According to r2SCAN, Bi3GeSbSe7 (P3m1, #156) has a hole mass (harmonic mean over directions) of 0.179 m_e.